{"formula": "FeMnSr3O7", "sg": "Cmmm, orthorhombic", "xc": "SevenNet-l3i5 (machine-learned potential)", "bulk modulus K [GPa]": 114}
{"formula": "BiLaZn2O6", "sg": "R-3, rhombohedral", "case": "shear strain of +3.6% between the [11-20] and [1-100] directions", "xc": "DFT-PBEsol", "effective mass of electrons [m₀]": 0.46}
{"formula": "Al2GeS", "sg": "I-42d, tetragonal", "case": "at 2 gigapascals", "xc": "optB88-vdW", "effective mass of electrons [m₀]": 0.33}
{"formula": "CrInBF6", "sg": "P1, triclinic", "case": "120° spin spiral", "xc": "DFT-PBEsol", "average nearest-neighbor distance ⟨dNN⟩ [Å]": 1.665}
{"formula": "Mg2ZnAs2", "sg": "Ibam", "xc": "DFT-PBEsol", "cell volume per atom [Å³/atom]": 19.5}
{"formula": "NiCuAl", "sg": "Imma", "case": "at 3 GPa", "xc": "MACE-MPA-0 (machine-learned potential)", "cell volume per atom [Å³/atom]": 12.5}
{"formula": "Mg4SSe2Te", "sg": "I-42m, tetragonal", "xc": "DFT-PBEsol", "remark": "without LO-TO splitting", "highest Γ-point phonon frequency [cm^-1]": 324}
{"formula": "Al2In3Sb3As2", "sg": "Cm, monoclinic", "case": "(001) plane strained biaxially by -1%", "xc": "DFT-HSE06", "calculated minimum direct band gap [eV]": 0.838, "strain energy per atom [meV per atom]": 1.821, "average in-plane stress (tensile positive) [GPa]": -0.983}